{"compound": "HfInPtRh", "space_group": "I-4m2", "method": "PBEsol", "remark": "without LO-TO splitting", "highest phonon wavenumber at q = 0 (without LO–TO splitting) [1/cm]": 187}
{"compound": "MgAu2F8", "space_group": "C2/m", "method": "r²SCAN+D3(BJ)", "remark": "without LO-TO splitting", "highest phonon wavenumber at q = 0 (without LO–TO splitting) [1/cm]": 615}
{"compound": "CdHfN2", "space_group": "R-3m", "method": "GAM", "remark": "without LO-TO splitting", "highest phonon wavenumber at q = 0 (without LO–TO splitting) [1/cm]": 558}
{"compound": "CuV4Zn", "space_group": "P4/mmm", "method": "PET-OMat-S (machine-learned potential)", "remark": "without LO-TO splitting", "highest phonon wavenumber at q = 0 (without LO–TO splitting) [1/cm]": 275}
{"compound": "Ba2CdIn", "space_group": "Fm-3m", "method": "PBEsol", "remark": "without LO-TO splitting", "highest phonon wavenumber at q = 0 (without LO–TO splitting) [1/cm]": 93}
{"compound": "kesterite-type CZGeS", "system": "+1% biaxial strain in the (100) plane", "method": "r2SCAN", "remark": "without LO-TO splitting", "highest phonon wavenumber at q = 0 (without LO–TO splitting) [1/cm]": 363}
{"compound": "Al2AsGa2Sb3", "space_group": "P3m1", "system": "+1% biaxial strain in the (11-20) plane", "method": "r2SCAN", "remark": "without LO-TO splitting", "highest phonon wavenumber at q = 0 (without LO–TO splitting) [1/cm]": 327}
{"compound": "Ta7Mo", "space_group": "Cmmm", "system": "-2.4% biaxial strain in the (010) plane, other dimensions held", "method": "EAM (force field)", "remark": "without LO-TO splitting", "highest phonon wavenumber at q = 0 (without LO–TO splitting) [1/cm]": 204}
{"compound": "Al2MgSe4", "space_group": "I-4", "method": "r²SCAN+D3(BJ)", "remark": "without LO-TO splitting", "highest phonon wavenumber at q = 0 (without LO–TO splitting) [1/cm]": 382}
{"compound": "CuMgZnZr", "space_group": "F-43m", "method": "PBEsol", "remark": "without LO-TO splitting", "highest phonon wavenumber at q = 0 (without LO–TO splitting) [1/cm]": 269}
{"compound": "F2KMg2NaO10Si4", "space_group": "C2/m", "method": "PBEsol", "remark": "without LO-TO splitting", "highest phonon wavenumber at q = 0 (without LO–TO splitting) [1/cm]": 1119}
{"compound": "As2Au2Cs3Rb", "space_group": "Pm", "method": "MACE-MPA-0 (machine-learned potential)", "remark": "doubtful: it relaxed to a cell whose proportions differ from the given one's by over 8%; without LO-TO splitting", "highest phonon wavenumber at q = 0 (without LO–TO splitting) [1/cm]": 196}
{"compound": "HgInPTe", "space_group": "R3m", "system": "+3% biaxial strain in the (10-10) plane", "method": "r2SCAN", "remark": "without LO-TO splitting", "highest phonon wavenumber at q = 0 (without LO–TO splitting) [1/cm]": 280}
{"compound": "BeZn3Te4", "space_group": "R3m", "method": "r2SCAN", "remark": "without LO-TO splitting", "highest phonon wavenumber at q = 0 (without LO–TO splitting) [1/cm]": 463}
{"compound": "GeLiRhZr", "space_group": "F-43m", "method": "PBEsol", "remark": "without LO-TO splitting", "highest phonon wavenumber at q = 0 (without LO–TO splitting) [1/cm]": 406}
{"compound": "AuCuSn", "space_group": "I4/mmm", "system": "+1.5% biaxial strain in the (001) plane", "method": "r2SCAN", "remark": "without LO-TO splitting", "highest phonon wavenumber at q = 0 (without LO–TO splitting) [1/cm]": 174}